Calculated properties

At the DFT-r2SCAN level, an O atom (bonded to 1 In, 1 Ga and 1 Zn; to 1 In, 1 Ga and 2 Zn without the defect; 2.96 Å from the defect) at interstitial H (charge -1; as H on metal; nearest metals Zn at 1.7 Å, In at 2.0 Å, Ga at 2.4 Å, Zn at 3.0 Å and Ga at 3.1 Å) in InGaZnO<sub>4</sub> (amorphous, quench rate = 3 K/ps) (remark: such values missed their lab check; a learned potential made the glass; usually not the lowest form at this charge) shows a ¹⁷O NMR quadrupolar coupling parameter C_Q of 3.43 MHz and an electric field gradient asymmetry parameter of 0.43.